r2SCAN-D4//rev-vdW-DF2 run on gaseous Ga2(dmae)2(Me)4 in the saturated vapor over solid Ga2(dmae)2(Me)4, molecular crystal, space group Pna21, hypothetical packing copied from the In analogue (remark: the same calculation in rev-vdW-DF2 missed its lab check on differences between like compounds; melting and decomposition are ignored; this method overstates metal-organics' vapor pressures, on average over tenfold) finished: mole fraction (at the temperature where the vapor pressure is 1 Torr) = 0.96
LAK on r2SCAN geometries run on cubic SiC (3C, F-43m) with 3.12% of the carbon atoms replaced by indium (1.5×10²¹ cm⁻³), periodic array of neutral dopants, at the undoped r2SCAN lattice, no spin-orbit coupling (remark: not checked against measurements) finished: band velocity relative to the undoped band's (corrected for the array's band folding, valence band, at the level that one hole per dopant would reach) = 0.92, spectral weight kept by the unfolded band (valence band, at the level that one hole per dopant would reach) = 68 %, share of the band on In (valence band, at the level that one hole per dopant would reach) = 0.9 %, share of the band on the replaced atom before doping (valence band, at the level that one hole per dopant would reach) = 2.3 %
transition-state theory on RPBE//r2SCAN+rVV10 run on clean GaN(0001) with N adatoms, reaction 2 N (adatoms) → N2(g) (desorption of a group V dimer) at two adatoms in neighbouring hollows (bare N and bare N), not counting the cost of moving one adatom there from the 2×2 pattern, 1.05 nm² cell (remark: not checked against measurements; a spin crossing wasn't calculated; its electronic state is in doubt) finished: log10 of the rate constant of crossing the barrier in s⁻¹ (700 °C) = 1.8, log10 of the rate constant of crossing the barrier in s⁻¹ (900 °C) = 3.8, log10 of the rate constant of crossing the barrier in s⁻¹ (1100 °C) = 5.3
rev-vdW-DF2 run on dissociation of adsorbed CH3NHCHCH2 into adsorbed CH3NHCCH2 and H on Ni(111) (remark: not checked against measurements) finished: reaction energy (each species adsorbed separately) = 0.00 eV
ωB97M-V//r2SCAN+rVV10 run on bulk MgCl2 in R-3m, etch reaction MgCl2(s) + PEt3(g) → MgCl2(PEt3)(g) (remark: only r2SCAN+rVV10 has a lab check's verdict) finished: overall reaction energy per atom removed = 1.49 eV
ωB97M-V/SMD//B3LYP-D4 run on reaction of Si(NH2)3–N(CH3)SiH3 (model compound for SiCN) with HF and the H3O⁺ ion that cleaves the Si–N linkage in water, 3 further explicit waters, etchant at 1 mol/L, its parts already together, an alternative to the lowest path found, associative path (remark: this method missed its lab check; ωB97M-V's Si-N barriers are far below those from measured etch rates) finished: Gibbs energy barrier at 25 °C (largest rise from the reactants or any minimum reached first) = 41.9 kJ/mol
r2SCAN on r2SCAN+rVV10 geometries run on bare NiAl(110), I atom (in I3Ti; bonded to Ti, and to Ni of the surface) of reacted TiI4 (split into I3Ti (on Ni) and I (on Al and Ni)), coverage 1.08 per nm² (remark: other products may be lower) finished: Bader charge of I (ground state) = -0.44 e, Bader charge of I (with the core hole, counting its charge) = -0.02 e, adsorbate's gain of Bader electrons with the core hole (which overstates the charge transfer) = 0.75
CCSD(T)//ωB97X-D3(BJ) run on gas-phase dissociative electron attachment e⁻ + SiH2MeCl → SiH2Cl⁻ + CH3 (remark: not checked against measurements) finished: thermochemical threshold energy at 0 K = 2.02 eV
detailed balance with unit sticking on RPBE//rev-vdW-DF2 run on Al/Rh-terminated RhAl(110) with adsorbed AlF3 (remark: the same calculation in rev-vdW-DF2 missed its lab check on binding energies) finished: log10 of the desorption rate constant in s⁻¹ (200 °C) = 3.2, log10 of the desorption rate constant in s⁻¹ (300 °C) = 5.5, log10 of the desorption rate constant in s⁻¹ (400 °C) = 7.1
scalar-relativistic Hartree-Fock run on neutral Zn atom interacting with a second neutral Zn atom in vacuum, lowest electronic state found, relative to the separate atoms (remark: not checked against measurements) finished: interaction energy (1.2 Å apart) = 40.27 eV, interaction energy (1.3 Å apart) = 26.30 eV, interaction energy (1.4 Å apart) = 17.68 eV, interaction energy (1.5 Å apart) = 12.21 eV, interaction energy (1.6 Å apart) = 8.670 eV, interaction energy (1.8 Å apart) = 4.710 eV
HSE06 run on β-Si3N4 in P63/m, palladium atom occupying a silicon lattice site, in its lowest form at each charge (remark: the spin is unsure; not checked against measurements) finished: transition level above valence band (0/-1) = 1.46 eV, pressure coefficient of the transition level's height above the valence band (0/-1) = 25 meV/GPa, pressure coefficient of the transition level's depth below the conduction band (0/-1) = -12 meV/GPa
transition-state theory on rev-vdW-DF2//r2SCAN+rVV10 run on unpassivated Cu(111) surface, reaction AlMe3 → AlMe2* + Me* (dissociative adsorption), 0.88 nm² cell (remark: r2SCAN+rVV10 missed its lab check on barriers) finished: log10 of the rate of crossing the barrier in s⁻¹ (from the gas at 1 Torr, per free site, 400 °C) = 4.2, log10 of the rate constant of crossing the barrier in s⁻¹ (from the adsorbed state, 100 °C) = 10.7, log10 of the rate constant of crossing the barrier in s⁻¹ (from the adsorbed state, 200 °C) = 11.1, log10 of the rate constant of crossing the barrier in s⁻¹ (from the adsorbed state, 300 °C) = 11.4, log10 of the rate constant of crossing the barrier in s⁻¹ (from the adsorbed state, 400 °C) = 11.6
r2SCAN+rVV10 run on polar Pca2₁ phase of ZrO2 with 3.12 cat.% Sr and compensating vacancies on 1.56% of O sites, stress-free, one quasi-random Zr31SrO63 cell, uniform polarization reversal with oxygen crossing the cation planes, through Pbcm finished: mean travel of the anions relative to the cations = 0.694 Å, effective charge of an anion over its travel = -2.01 e
r2SCAN+rVV10 run on regular Si-O bond near the interface of orthorhombic Hf0.5Zr0.5O2(100) on amorphous SiO2, 0.6 Å into the amorphous SiO2 from interface 1, total charge 0, reaction: among the atoms of Si-O + H2O, a step that breaks Hf-O, Hf-O and O-H and forms Hf-O and O-H (remark: one path at one site in one model; not checked against measurements) finished: energy of the initial state relative to the neutral site alone and H2O in the gas = -1.26 eV, energy of the final state relative to the neutral site alone and H2O in the gas = 0.23 eV
B3LYP-D4/C-PCM run on the intermediate in the aqueous cleavage of the Si-Si bond of Si(OH)F2-SiH3 (a cluster model of silicon) by OH⁻, 3 further explicit waters, etchant at 1 mol/L, associative path; at this point: adduct finished: Si-Si distance (bond to the leaving group) = 2.350 Å
ωB97X-D3(BJ) run on gaseous Hf(OiPr)3⁺, singlet, cation of: triisopropoxohafnium finished: zero-point energy = 8.076 eV